Computed values

Sc3Sb2Te (P63/mmc); r2SCAN+rVV10; states at the Fermi level per eV per atom of its element (Sc 3d) 0.65; states at the Fermi level per eV per atom of its element (Sb 5s) 0.001; states at the Fermi level per eV per atom of its element (Sb 5p) 0.045; states at the Fermi level per eV per atom of its element (Te 5s) 0.003; states at the Fermi level per eV per atom of its element (Te 5p) 0.037
Au₄Y₃Ca (#166); r²SCAN; states at the Fermi level per eV per atom of its element (Ca 3d) 0.36; states at the Fermi level per eV per atom of its element (Y 4d) 0.69; states at the Fermi level per eV per atom of its element (Au 5d) 0.074
Sn₂Cu₅S₇ (#9); r²SCAN; states at the Fermi level per eV per atom of its element (Cu 3d) 0.51; states at the Fermi level per eV per atom of its element (Sn 5s) 0.007; states at the Fermi level per eV per atom of its element (Sn 5p) 0.042; states at the Fermi level per eV per atom of its element (S 3p) 0.36
MgHfPdIn (F-43m); r²SCAN; states at the Fermi level per eV per atom of its element (Hf 5d) 0.70; states at the Fermi level per eV per atom of its element (Pd 4d) 0.23; states at the Fermi level per eV per atom of its element (In 5s) 0.028; states at the Fermi level per eV per atom of its element (In 5p) 0.30
Ru₄Ta₃Mg (#47); r²SCAN; states at the Fermi level per eV per atom of its element (Ta 5d) 0.40; states at the Fermi level per eV per atom of its element (Ru 4d) 0.40
AlPd₂Y (#194); r²SCAN; states at the Fermi level per eV per atom of its element (Y 4d) 0.68; states at the Fermi level per eV per atom of its element (Pd 4d) 0.15; states at the Fermi level per eV per atom of its element (Al 3p) 0.75
AuNi₅Se₈ (#216); r²SCAN; states at the Fermi level per eV per atom of its element (Ni 3d) 0.57; states at the Fermi level per eV per atom of its element (Au 5d) 0.21; states at the Fermi level per eV per atom of its element (Se 4p) 0.51
LaTaGe3 (P63/mmc); r²SCAN; states at the Fermi level per eV per atom of its element (La 5d) 0.30; states at the Fermi level per eV per atom of its element (La 4f) 0.17; states at the Fermi level per eV per atom of its element (Ta 5d) 0.98; states at the Fermi level per eV per atom of its element (Ge 4s) 0.023; states at the Fermi level per eV per atom of its element (Ge 4p) 0.24
La₃Si₃Cl₂ (#12); r2SCAN+rVV10; states at the Fermi level per eV per atom of its element (La 5d) 0.46; states at the Fermi level per eV per atom of its element (La 4f) 0.084; states at the Fermi level per eV per atom of its element (Si 3p) 0.15; states at the Fermi level per eV per atom of its element (Cl 3p) 0.021
Mg2AgGa9 (P4/mmm); r²SCAN; states at the Fermi level per eV per atom of its element (Ag 4d) 0.065; states at the Fermi level per eV per atom of its element (Ga 4s) 0.11; states at the Fermi level per eV per atom of its element (Ga 4p) 0.24
Al₄Mn₅Ti (#123); r²SCAN; states at the Fermi level per eV per atom of its element (Ti 3d) 0.60; states at the Fermi level per eV per atom of its element (Mn 3d) 0.58; states at the Fermi level per eV per atom of its element (Al 3p) 0.19
Sn₄Ti₆Sc (#166); r²SCAN; states at the Fermi level per eV per atom of its element (Sc 3d) 0.77; states at the Fermi level per eV per atom of its element (Ti 3d) 0.99; states at the Fermi level per eV per atom of its element (Sn 5s) 0.009; states at the Fermi level per eV per atom of its element (Sn 5p) 0.13
β-Sn (I41/amd); r²SCAN; states at the Fermi level per eV per atom of its element (Sn 5s) 0.067; states at the Fermi level per eV per atom of its element (Sn 5p) 0.36
YbCu4In (F-43m); r²SCAN; states at the Fermi level per eV per atom of its element (Yb 5d) 0.43; states at the Fermi level per eV per atom of its element (Yb 4f) 1.55; states at the Fermi level per eV per atom of its element (Cu 3d) 0.098; states at the Fermi level per eV per atom of its element (In 5s) 0.039; states at the Fermi level per eV per atom of its element (In 5p) 0.75
Fe4Rh5In (P4/mmm); r²SCAN; states at the Fermi level per eV per atom of its element (Fe 3d) 0.85; states at the Fermi level per eV per atom of its element (Rh 4d) 0.24; states at the Fermi level per eV per atom of its element (In 5s) 0.014; states at the Fermi level per eV per atom of its element (In 5p) 0.18
rock-salt BiTb; r2SCAN+rVV10; states at the Fermi level per eV per atom of its element (Tb 5d) 0.14; states at the Fermi level per eV per atom of its element (Bi 6s) 0.001; states at the Fermi level per eV per atom of its element (Bi 6p) 0.087
Al₂Ir₃V (#123); r²SCAN; states at the Fermi level per eV per atom of its element (V 3d) 0.74; states at the Fermi level per eV per atom of its element (Ir 5d) 0.22; states at the Fermi level per eV per atom of its element (Al 3p) 0.073
Rh₂MgSc₂ (#71); r²SCAN; states at the Fermi level per eV per atom of its element (Sc 3d) 0.65; states at the Fermi level per eV per atom of its element (Rh 4d) 0.28
Mo₂W₃Ta₂ (#12); r²SCAN; states at the Fermi level per eV per atom of its element (Ta 5d) 0.41; states at the Fermi level per eV per atom of its element (W 5d) 0.31; states at the Fermi level per eV per atom of its element (Mo 4d) 0.32
CuPd₃Sr₂Ge₄ (#115); r²SCAN; states at the Fermi level per eV per atom of its element (Sr 4d) 0.41; states at the Fermi level per eV per atom of its element (Pd 4d) 0.26; states at the Fermi level per eV per atom of its element (Cu 3d) 0.16; states at the Fermi level per eV per atom of its element (Ge 4s) 0.050; states at the Fermi level per eV per atom of its element (Ge 4p) 0.52
Pt₂DySi₂ (#129); r²SCAN; states at the Fermi level per eV per atom of its element (Dy 5d) 0.63; states at the Fermi level per eV per atom of its element (Pt 5d) 0.33; states at the Fermi level per eV per atom of its element (Si 3p) 0.32
CrZn8 (I4/mmm); r²SCAN; states at the Fermi level per eV per atom of its element (Cr 3d) 0.43; states at the Fermi level per eV per atom of its element (Zn 3d) 0.006
Ag₂Co₂Y₅ (#2); r²SCAN; states at the Fermi level per eV per atom of its element (Y 4d) 0.89; states at the Fermi level per eV per atom of its element (Co 3d) 0.62; states at the Fermi level per eV per atom of its element (Ag 4d) 0.044
AlCrV₃ (#12); r²SCAN; states at the Fermi level per eV per atom of its element (V 3d) 1.15; states at the Fermi level per eV per atom of its element (Cr 3d) 0.72; states at the Fermi level per eV per atom of its element (Al 3p) 0.38
Zn₉Zr₂La (#166); r²SCAN; states at the Fermi level per eV per atom of its element (La 5d) 0.76; states at the Fermi level per eV per atom of its element (La 4f) 0.095; states at the Fermi level per eV per atom of its element (Zr 4d) 1.11; states at the Fermi level per eV per atom of its element (Zn 3d) 0.011
TlNiNpS3 (P21/m); r²SCAN; states at the Fermi level per eV per atom of its element (Tl 6s) 0.004; states at the Fermi level per eV per atom of its element (Tl 6p) 0.026; states at the Fermi level per eV per atom of its element (Ni 3d) 0.46; states at the Fermi level per eV per atom of its element (Np 6d) 0.033; states at the Fermi level per eV per atom of its element (Np 5f) 0.48; states at the Fermi level per eV per atom of its element (S 3p) 0.055
AgNi₃Y₂Si₄ (#115); r²SCAN; states at the Fermi level per eV per atom of its element (Y 4d) 0.49; states at the Fermi level per eV per atom of its element (Ni 3d) 0.39; states at the Fermi level per eV per atom of its element (Ag 4d) 0.093; states at the Fermi level per eV per atom of its element (Si 3p) 0.27
Ga₃ZrLa (#63); r²SCAN; states at the Fermi level per eV per atom of its element (La 5d) 0.74; states at the Fermi level per eV per atom of its element (La 4f) 0.056; states at the Fermi level per eV per atom of its element (Zr 4d) 0.96; states at the Fermi level per eV per atom of its element (Ga 4s) 0.010; states at the Fermi level per eV per atom of its element (Ga 4p) 0.16
Y₇Ge₃N₂ (#65); r²SCAN; states at the Fermi level per eV per atom of its element (Y 4d) 0.67; states at the Fermi level per eV per atom of its element (Ge 4s) 0.022; states at the Fermi level per eV per atom of its element (Ge 4p) 0.16; states at the Fermi level per eV per atom of its element (N 2p) 0.057
IrZrBa (#129); r²SCAN; states at the Fermi level per eV per atom of its element (Ba 5d) 0.98; states at the Fermi level per eV per atom of its element (Zr 4d) 1.11; states at the Fermi level per eV per atom of its element (Ir 5d) 0.33
Sn₃Pd₄Mg₂ (#12); r²SCAN; states at the Fermi level per eV per atom of its element (Pd 4d) 0.21; states at the Fermi level per eV per atom of its element (Sn 5s) 0.073; states at the Fermi level per eV per atom of its element (Sn 5p) 0.48
In₃Rh₄Sc (#139); r²SCAN; states at the Fermi level per eV per atom of its element (Sc 3d) 0.26; states at the Fermi level per eV per atom of its element (Rh 4d) 0.47; states at the Fermi level per eV per atom of its element (In 5s) 0.015; states at the Fermi level per eV per atom of its element (In 5p) 0.23